Simulation summary

Crystal, Symmetry, Functional, Density of states at the Fermi energy [per eV per atom]
ReCsH₂Br₈, C2/m, r2SCAN+rVV10, 0.27
SmCeN₂, R3̄m, DFT (r2SCAN), 0.52
SnAu₂Pd₃, Cmmm, DFT (r2SCAN), 0.32
VTaGe, Pnma, DFT (r2SCAN), 0.38
Ir₂Ni₈Mo, P1̄, DFT (r2SCAN), 1.01
PdZr₃C, Cmcm, DFT (r2SCAN), 0.54
Ti6MoRu, I4/mmm, DFT (r2SCAN), 0.83
Pt₄Pd₄Rh, I4/mmm, DFT (r2SCAN), 1.19
diiron silicide, P4/mmm, DFT (r2SCAN), 0.50
Zn₄MgY, P6/mmm, DFT (r2SCAN), 0.48
Zn₄Au₃MgY₂, P4̄m2, DFT (r2SCAN), 0.45
Ca2AuSn, Fm-3m, DFT (r2SCAN), 0.47
Co2ZnC, R-3m, DFT (r2SCAN), 0.37
AuRhY₂C, P4/mmm, DFT (r2SCAN), 0.27
Ga₄Zn₃ScLa₂, P4̄m2, DFT (r2SCAN), 0.32
RuLaP, P2₁3, DFT (r2SCAN), 0.39
Ca3Rh2Ag, P4/mmm, DFT (r2SCAN), 0.39
ZnAu₃Pd₂, P1̄, DFT (r2SCAN), 0.33
InZn₂La₄, R3̄m, DFT (r2SCAN), 0.86
Ga₂CoFe₅, Pbam, DFT (r2SCAN), 0.37
Cu₁₅Pd₂La₂, R3̄m, DFT (r2SCAN), 0.31
PtPdSc, P6₃/mmc, DFT (r2SCAN), 0.36
Ga₃AuY₃, C2/m, DFT (r2SCAN), 0.39
VTi₂B₂, P4/mbm, DFT (r2SCAN), 0.52